Calculated properties

a bilayer of WSSe (S-W-Se from the bottom) on WSSe (Se-W-S from the bottom) in AbA AbA stacking, under a vertical pressure of 2 GPa, sites lettered from the bottom, anions in capitals | r²SCAN+rVV10 (remark: not checked against measurements) | energy (enthalpy) difference with respect to the AbA BcB configuration: 137.87 meV per unit cell | interlayer separation measured between the facing planes of atoms: 3.458 Å